compound  space group  system  method  theoretical energy gap [eV]
TiZr2S5Se  Cm  -  rev-vdW-DF2  0.31
ordered In$_{2}$Se$_{0.5}$S$_{0.5}$  Amm2  +1.5% (001) biaxial strain  HSE  0.00
U2AsN2  P-3m1  -  HSE  0.00
ordered Cs$_{2}$Na$_{0.5}$Li$_{0.5}$BP$_{2}$  Cm  -  DD-RSH-CAM  2.96